Calculated properties

| formula | symmetry | system | theory | remark | ΔE_sub [eV] |
|---|---|---|---|---|---|
| Ba2TaRuO6 | Fm-3m | Sb substituting for Ta, 1 in 4 | DFT (LDA) | doubtful: it includes the strain energy of another functional's geometry | 7.9 |